Computed values

We ran HSE06-D3(BJ)//r2SCAN+rVV10 with a ωB97M-V cluster correction on the reaction N-Al(NH2)(OiPr)* + NH3 → N-Al(NH2)2* + iPrOH (co-reactant's ligand exchange; following N-H* + AlMe2(OiPr) → N-AlMe(OiPr)* + CH4 and then N-AlMe(OiPr)* + NH3 → N-Al(NH2)(OiPr)* + CH4; the grafted Al is bonded to one N and two NH2 of the surface) on β-Si3N4(0001) functionalized with 6.0 NH2 and 6.0 NH per square nanometer (1.50 nm² supercell) (remark: r2SCAN+rVV10 missed its lab check on barriers) and found that its TS energy relative to isolated reactants is 1.12 eV and its reverse activation energy relative to the adsorbed products is 0.77 eV. We ran HSE06-D3(BJ)//r2SCAN+rVV10 on the etch step (*NH)SiF3 + HF(g) → *NH2 + SiF4(g) (HF breaking the last Si-N back bond) on low-cristobalite SiO2(101) carrying 4.9 single silanol (≡Si–OH) sites per nm² (1.63 nm² surface cell) (remark: the reference surface relaxed to a lower form; the saddle covers only part of the step) and found that its calculated band gap of the thin slab at the transition state, including surface states is 7.52 eV. When an O atom (bonded to 2 In and 1 Ga at 1.82 to 2.08 Å) in amorphous In-Ga-O with In:Ga = 1:5 (pristine structure from quench run 5) is calculated with HSE06 on r2SCAN geometries (remark: such values missed their lab check; a learned potential made the glass), the NQCC C_Q for ¹⁷O is 4.94 MHz. We ran DFT (r2SCAN) on the bound O–vacancy pair, with the vacancy on the Nb site, in Nb4N3 (space group I4/mmm) (the lowest of the inequivalent Nb sites, O next to 5 Nb, host N displaced off the lattice sites, including the vacancy's formation, O taken from O2 gas, removed Nb referred to the pure element) (remark: not checked against measurements) and found that its solution energy E_sol excluding zero-point energy is -2.43 eV and its ZPE-corrected solution energy is -2.41 eV. When substitutional Ru on the Ti site in rutile TiO2 (total spin moment of 1 μB in the -1 charge state and 0 μB in the -2 charge state) is calculated with hybrid DFT (HSE06) (remark: depends on the cell's size; the host also self-traps holes; such energies were too low in their lab check), the Eem^vert (h⁺ capture, initial q = -2) is 2.20 eV and the vertical photoionisation energy for hole release from charge state -1 is 3.28 eV. When an O atom (neighbours Ga at 1.78 Å (which has 4 O), Ga at 1.86 Å (4 O), Ga at 2.10 Å (5 O); 2.37 Å from the defect) at an O vacancy holding one H (charge +1; as H on metal; the missing O was bonded to 3 Ga; nearest metals Ga at 1.9 Å, Ga at 2.2 Å, Ga at 2.2 Å, Ga at 3.2 Å and Ga at 3.4 Å) in am-Ga2O3 is calculated with DFT (r2SCAN) (remark: not checked against measurements; a learned potential made the glass; without the cell's charged background, about 0.2 eV higher per unit of positive charge; with the core hole its sign may differ), the initial-state O 1s core-level binding energy shift relative to the O average in the defect-free film is 0.30 eV and the initial-state O 1s core-level binding energy shift relative to the same atom in the defect-free structure is 0.68 eV. We ran PBE0-D3(BJ)/SMD//B3LYP-D4 on In-N bond breaking by H3PO4(aq) in InN modeled as an InCl2(H2O)-NHIn(OH)2(H2O) cluster (3 additional explicit water molecules, 1 M etchant, pathway in which the metal first binds the incoming group) (remark: this method missed its lab check; the metal has fewer neighbors than in many solids, so may react far more easily than its film; the metal may hold too few waters; ωB97M-V's barriers on metals are below measured ones; forms with a further bridge, which can be much lower, were left out) and found that its effective activation Gibbs energy at 25 °C (maximum rise above the lowest preceding minimum, reactants included) is 68.2 kJ mol⁻¹ and its decadic logarithm of the Eyring–Polanyi rate per bond in s⁻¹ at 25 °C with etchant at 1 mol dm⁻³ is 0.8. When substitutional Y on the Zr site in zircon-type ZrSiO4 (charge 0, spin 1/2, about C1 symmetry, nucleus: Si with 4 O at 1.61 to 1.66 Å, 2.93 Å from the atom with the most spin) is calculated with DD-PBE0 on HSE06 geometries (remark: the defect's images may have set the spin's place; the isotropic part lacks core polarization), the isotropic hyperfine constant a(²⁹Si) is 12.8 MHz and the anisotropic ²⁹Si hyperfine constant b (A∥ = a + 2b) is -0.55 MHz. We ran G0W0@ωB97X-D3(BJ)//ωB97X-D3(BJ) on gaseous Al(tBu)2 (name: bis(tert-butyl)aluminium) (remark: not checked against measurements) and found that its electron binding energy of occupied level 1, numbered downward from the highest with degenerate levels taken together is 6.9 eV, its electron binding energy of occupied level 2, numbered downward from the highest with degenerate levels taken together is 8.4 eV, its electron binding energy of occupied level 3, numbered downward from the highest with degenerate levels taken together is 8.8 eV, its electron binding energy of occupied level 4, numbered downward from the highest with degenerate levels taken together is 10.5 eV, its electron binding energy of occupied level 5, numbered downward from the highest with degenerate levels taken together is 11.2 eV and its electron binding energy of occupied level 6, numbered downward from the highest with degenerate levels taken together is 11.6 eV. We ran TASK on H added to a regular As-As bond near the interface of Al2O3 on the As-terminated (001) face of In0.5Ga0.5As (1.2 Å into In0.5Ga0.5As from its As-terminated (001) underside, which forms interface 2 with Al2O3) (remark: one site in one model; a metastable level in HSE06; includes a wider rearrangement of the stack; the same calculation in HSE06 missed its lab check) and found that its E(0/-1) − EV, with EV of In0.5Ga0.5As is 0.16 eV. When an O atom (neighbours Zn at 1.88 Å (which has 3 O), Zn at 2.00 Å (4 O), Zn at 2.03 Å (4 O), Zn at 2.06 Å (5 O)) in low-density amorphous InGaZnO4 (5.24 g/cm³) (non-defective cell, melt-quench realization 5, spectrum broadened by 1 eV, photon energies calibrated using the experimental ZnO peak) is calculated with r2SCAN with a full core hole (remark: such values missed their lab check; a learned potential made the glass), the oxygen K-edge photoabsorption onset (defined by σ reaching 0.25 Mb) is 531.76 eV, the center of gravity of the O K-edge absorption from 528 to 548 eV is 538.50 eV, the energy of the 1st of 4 peaks in the oxygen K-edge X-ray absorption spectrum is 534.2 eV, the photon energy of O K-edge absorption peak 2 of 4 is 537.4 eV, the position of the 3rd of 4 oxygen K-edge X-ray absorption peaks is 539.3 eV and the O K-edge NEXAFS peak position (4th of 4) is 544.0 eV. When a Ga atom (bonded to 4 O; 3.82 Å from the defect) at an O vacancy (charge +2; the missing O was bonded to 3 Ga; nearest metals Ga at 1.7 Å, Ga at 1.9 Å, Ga at 2.5 Å, Ga at 3.3 Å and Zn at 3.3 Å) in amorphous Ga-Zn-O with Ga:Zn = 2:1 is calculated with HSE06 on r2SCAN geometries (remark: such values missed their lab check; a learned potential made the glass; includes a lasting rearrangement of the glass), the ⁷¹Ga C_Q is 20.7 MHz. We ran rev-vdW-DF2 on the band of the symmetric stretch of H bonded to Mo and Si (mixed with the antisymmetric stretch of H bonded to Mo and Si; 4 modes per cell) at the reacting site after the step Si2H6 → SiH3* + SiH3* on Mo(110) with no preadsorbed species (cell area 1.1 nm²) (remark: such values missed their lab check in r2SCAN+rVV10; the product may have lower forms) and found that its intensity-weighted average harmonic wavenumber is 1456 cm^-1. When the complex formed by substitutional Sc on the Hf site and interstitial Cu in baddeleyite-type HfO2 (charge +1, spin 1/2, about C1 symmetry, nucleus: O with 1 Cu at 1.91 Å and 3 Hf at 2.13 to 2.20 Å, 1.91 Å from the atom with the most spin) is calculated with r2SCAN on HSE06 geometries (remark: in a test radical the isotropic part was over 25% off the all-electron value), the ¹⁷O hyperfine coupling (Axx + Ayy + Azz)/3 is -35.0 MHz and the A_dip(¹⁷O) (A∥ = A_iso + 2A_dip) is -17.7 MHz. When randomly located fluorine interstitial defects (F_i) in Nb (space group Im-3m) (6.0 defects per 100 lattice sites) is calculated with r2SCAN on PBEsol geometries, the estimated relative weight of Nb states in the Fermi-level PDOS is 100 % and the estimated relative weight of F states in the Fermi-level PDOS is 0.0 %. We ran DFT (r2SCAN) on an In atom (bonded to 5 O; 3.33 Å from the defect) at an O vacancy holding one H (charge -1; as H on metal; the missing O was bonded to 2 In and 2 Ga; nearest metals Ga at 1.8 Å, In at 2.4 Å, Ga at 2.5 Å, In at 3.1 Å and In at 3.3 Å) in amorphous In-Ga-Zn-O (In:Ga:Zn = 2:3:1) (remark: not checked against measurements; a learned potential made the glass; it may ionize in a larger cell; metals trap two of the electrons, and in HSE06 such forms are almost never as stable as charge +1; without the cell's charged background, about 0.2 eV higher per unit of positive charge; with the core hole its sign may differ) and found that its initial-state In 1s core-level binding energy shift relative to the In average in the defect-free film is -0.03 eV and its initial-state In 1s core-level binding energy shift relative to the same atom in the defect-free structure is 0.30 eV. When the Si vacancy on Mo/Si-terminated C11b MoSi2(103) (ideal cut) is calculated with r2SCAN + transition-state theory with r2SCAN vibrations (remark: this method missed its lab check on pure metals' adatoms; may include the magnetism of the slab's underside; uses lower magnetic states in which it wasn't relaxed; this ideal face wouldn't be stable in equilibrium; may not be converged with the cell's size), the decimal logarithm of the thickness-weighted surface mass diffusivity δD in cm³/s at 100 °C, [010] direction, in the stoichiometric crystal is -41.0, the decimal logarithm of the thickness-weighted surface mass diffusivity δD in cm³/s at 300 °C, [010] direction, in the stoichiometric crystal is -30.3 and the decimal logarithm of the thickness-weighted surface mass diffusivity δD in cm³/s at 400 °C, [010] direction, in the stoichiometric crystal is -27.3. When the reaction Hf(C2H5)* + F* + C2H6(g) → Hf(C2H5)2* + HF(g) at a top Hf atom (originally bonded to 6 F; already out on the surface, 6.3 Å from its lattice site) on fluorine-terminated m-HfO2(-111) with a F surface density of 18.3 nm⁻² (1.31 nm² supercell with the surface rebuilt) is calculated with r2SCAN+rVV10 (remark: not checked against measurements; the surface has many rebuilt forms, and lower ones may exist; the surface is metastable, as it has a lower form), the reaction energy ΔE for taking up the ligand is 2.52 eV. We ran RPBE ΔSCF on r2SCAN+rVV10 geometries on a surface Ti atom (bonded to 3 N, and to 2 F of the adsorbate; 1.0 Å above the adsorbate-free surface's top heavy atom) beside reacted ClF3 (split into ClF2 (on Ti) and F (on Ti)) on (111) surface of TiN with a full NH overlayer where the next nitrogen layer would lie (θ = 1.08 nm⁻²) (remark: its lab check passed, but had no case like this; an idealized termination; its calibration, in a metal, may not carry over; other products may be lower) and found that its Ti 2p3/2 binding energy (referenced to the Fermi level, calibrated to one measured line) is 456.01 eV. When the band of the bend of OH bonded to two Zr (the highest in wavenumber of 3 such; 2 modes per cell) at the reacting site before the step O-H* + HfCl4 → O-HfCl3* + HCl on hydroxylated monoclinic ZrO2(001) (bridging OH density 7.5 nm⁻²) (cell area 1.1 nm²) is calculated with DFT (PBEsol) (remark: such values missed their lab check in r2SCAN+rVV10), the intensity-weighted average harmonic wavenumber is 1043 cm^-1. We ran r2SCAN ΔSCF on r2SCAN+rVV10 geometries on an O atom (in CO; bonded to C) of reacted Mo(CO)6 (split into C5MoO5 (on Ge and Si) and CO (on Si)) on clean p(2×2)-reconstructed Si0.5Ge0.5(100) surface with asymmetric dimers (θ = 0.82 nm⁻²) (remark: not checked against measurements; one random arrangement of the alloy; other products may be lower) and found that its initial-state part of the O 1s shift (relative to O bonded to C in gaseous hexacarbonylmolybdenum) is 1.04 eV. We ran DFT (r2SCAN) on a single layer of NbOI2-type NbOBr2 (biaxial strain ε = -1%, relaxation started from a polar configuration) (remark: not checked against measurements) and found that its E_VBM − E_vac (top side) is -6.001 eV and its CBM energy referenced to the top-surface vacuum level is -4.916 eV. We ran r2SCAN+rVV10//rev-vdW-DF2 on the elementary step SiBrI2* → SiBrI* + I* on the Si-terminated ZrSi2(021) surface, axes c < a < b (remark: not checked against measurements) and found that its energy of reaction with all species adsorbed separately is -1.07 eV. When one CO2 molecule in GeSe2 in non-crystalline form is calculated with rev-vdW-DF2 on r2SCAN+rVV10 geometries (remark: not checked against measurements; a learned potential made the glass; in some cells counted from a lower form of the glass, or the top is approximate, as no saddle converged), the overall permeation barrier along the optimal minimum-energy path (MEP) through the glass, referenced to the isolated gas species (5-cell median) is 0.43 eV and the overall diffusion barrier along the optimal minimum-energy path (MEP) through the glass, referenced to the lowest-energy site (5-cell median) is 0.84 eV.